Calculations on methoxo(methyl)bis(methylcyclopentadienyl)hafnium adsorbed on amorphous SiO2 with 4.1 × 10¹⁴ F atoms/cm² (A = 1.45 nm² per cell) with r2SCAN+rVV10 (remark: one patch of a glass that a learned potential made; the adsorbed molecule has a nearly broken bond; the slab has a lower form) yield a change in surface dipole moment per simulation cell upon adsorption (positive when its positive end faces outward) of 0.77 e Å, a zero-point vibrational energy correction to E_ads of 0.14 eV and an adsorption entropy from harmonic vibrational frequencies at 250 °C and 1 bar of -261 J/(mol K).